First-principles data

Calculations on gaseous ReBr5⁻ (quartet, anion of: rhenium pentabromide) with ωB97X-D3(BJ) yield a shortest Re-Br distance (center to ligand) of 2.378 Å, a longest Re-Br distance (center to ligand) of 2.463 Å, a smallest Br-Re-Br angle of 89 degrees and a largest Br-Re-Br angle of 163 degrees.